We ran PBEsol on CaPb3Ge2O8 (space group C2) (remark: doubtful) and found that its hole effective mass (harmonic mean over directions) is 1.233 m_e. We ran r2SCAN+D3(BJ)-ATM on an isolated sheet of Na2ZrCl6 (space group R-3) (2 layers thick) and found that its hole effective mass (harmonic mean over directions) is 5.127 m_e. When BaSr3O8 (space group Immm) is calculated with r2SCAN, the hole effective mass (harmonic mean over directions) is 2.571 m_e. When Cd6S5Se (space group Cm) is calculated with LDA, the hole effective mass (harmonic mean over directions) is 0.275 m_e. We ran MGGAC on Li3Ta2NbCo3Al3 (space group Imm2) (remark: doubtful) and found that its hole effective mass (harmonic mean over directions) is 0.410 m_e. When BaPb2Zr3O9 (space group C2) is calculated with r2SCAN (remark: doubtful), the hole effective mass (harmonic mean over directions) is 2.255 m_e. We ran PBEsol on Li4Al2GaBSe8 (space group C2) (remark: doubtful: it relaxed to a cell whose proportions differ from the given one's by over 8%) and found that its hole effective mass (harmonic mean over directions) is 0.493 m_e and its enthalpy of mixing ΔH_mix from the I-4 end members Li2AlBSe4 and Li2AlGaSe4 is 8.221 meV atom⁻¹. When Cd2Mg2SSe3 (space group Cm) is calculated with PBEsol, the hole effective mass (harmonic mean over directions) is 0.385 m_e. When Ga6PAs5 (space group C2) is calculated with PBEsol, the hole effective mass (harmonic mean over directions) is 0.094 m_e, the VRH shear modulus G is 44.81 GPa, the VRH Young's modulus is 111.3 GPa, the νH is 0.242 and the empirically estimated Vickers hardness is 6.766 GPa. We ran r2SCAN on Si5C3Sn2 (space group Cm) (remark: doubtful: the gap is so narrow that the bands may be inverted) and found that its hole effective mass (harmonic mean over directions) is 0.266 m_e. We ran MS-PBEl on Sr4BiSbO (space group Cmcm) and found that its hole effective mass (harmonic mean over directions) is 0.261 m_e. When Rb2PBr5 (space group I4mm) is calculated with r2SCAN (remark: doubtful), the hole effective mass (harmonic mean over directions) is 2.155 m_e. We ran r2SCAN on GaAl3As3Bi (space group R3m) and found that its hole effective mass (harmonic mean over directions) is 0.159 m_e, its VRH shear modulus G is 39.08 GPa, its VRH Young's modulus is 97.68 GPa, its stiffness matrix element C11 is 123.3 GPa, its stiffness matrix element C12 is 38.91 GPa and its stiffness matrix element C13 is 32.34 GPa. When GaPbIO6 (space group P312) is calculated with optPBE-vdW, the hole effective mass (harmonic mean over directions) is 0.675 m_e. When AuGaSe2 (space group P4_2/m) is calculated with LDA, the hole effective mass (harmonic mean over directions) is 1.559 m_e. When an isolated sheet of InGaS3 (space group Cmc2_1) (2 layers thick) is calculated with rev-vdW-DF2, the hole effective mass (harmonic mean over directions) is 1.573 m_e.